Q: What does DFT-HSE06 give for tetragonal BaSr₂Ca₃ (P4/mmm) (ε_biax = +1% in the (100) plane)?
A: The density of electronic states g(E) within roughly 0.2 eV on either side of the Fermi level is 1.200 states/eV per atom, the E_strained − E_unstrained is 0.219 meV per atom and the direction-averaged in-plane stress σ_ip (positive for tension) is 0.021 GPa.

Task: estimate the DFT (LDA) result for tetragonal HfVMoGa₄ (I4̄m2).
Answer: density of electronic states g(E) within roughly 0.2 eV on either side of the Fermi level 0.544 states/eV per atom